electron-induced heterolytic cleavage CF2ICF2I → CF2ICFI⁺ + F⁻ in the gas phase, parent molecule: tetrafluoro-1,2-diiodoethane | CCSD(T)//ωB97X-D3(BJ) (remark: not checked against measurements) | thermochemical onset at 0 K 9.56 eV
gas-phase dissociative electron attachment e⁻ + SnMe2(OH)2 → SnMe2(OH) + OH⁻ | B2GP-PLYP-D3(BJ)//ωB97X-D3(BJ) (remark: not checked against measurements) | thermochemical onset at 0 K 2.30 eV
NH2⁻ formation from S(NH2)2 by gas-phase DEA with loss of neutral H2NS | ωB97M-V//ωB97X-D3(BJ) (remark: not checked against measurements) | thermochemical onset at 0 K 1.88 eV
electron-induced heterolytic cleavage SnHBr → SnBr⁺ + H⁻ in the gas phase | PBE0-D3(BJ)//ωB97X-D3(BJ) (remark: not checked against measurements) | thermochemical onset at 0 K 8.93 eV
the gas-phase dissociative electron attachment e⁻ + Ru(acac)(CO)2 → Ru(CO)2⁻ + acac, acac: acetylacetonato | r²SCAN-D4//ωB97X-D3(BJ) (remark: not checked against measurements) | thermochemical onset at 0 K 2.94 eV
gas-phase electron-impact dissociative ionization ZrCl2Br2 + e⁻ → Cl⁺ + ZrClBr2 + 2e⁻ | CCSD(T)//ωB97X-D3(BJ) (remark: not checked against measurements) | thermochemical onset at 0 K 17.77 eV
dissociative electron attachment to gas-phase AlH2(NH3) producing AlH2⁻ and NH3 | PBE0-D3(BJ)//ωB97X-D3(BJ) (remark: not checked against measurements) | thermochemical onset at 0 K 0.02 eV
the gas-phase dissociative electron attachment e⁻ + InMe(NMe2) → InMe⁻ + NMe2 | PBE0-D3(BJ)//ωB97X-D3(BJ) (remark: not checked against measurements) | thermochemical onset at 0 K 0.80 eV
gas-phase electron-impact dissociative ionization TeOF + e⁻ → F⁺ + TeO + 2e⁻ | CCSD(T)//ωB97X-D3(BJ) (remark: not checked against measurements) | thermochemical onset at 0 K 21.06 eV
Br⁻ production by DEA to gas-phase WBr2 with WBr as the neutral fragment | ωB97M-V//ωB97X-D3(BJ) (remark: not checked against measurements) | thermochemical onset at 0 K 0.62 eV
the gas-phase ion-pair formation e⁻ + AlCl3(NH3) → AlCl3⁻ + NH3⁺ + e⁻ | CCSD(T)//ωB97X-D3(BJ) (remark: not checked against measurements) | thermochemical onset at 0 K 10.39 eV
gas-phase electron-impact dissociative ionization FeF2 + e⁻ → F⁺ + FeF + 2e⁻ | PBE0-D3(BJ)//ωB97X-D3(BJ) (remark: not checked against measurements; a ground state's spin is unsure) | thermochemical onset at 0 K 23.01 eV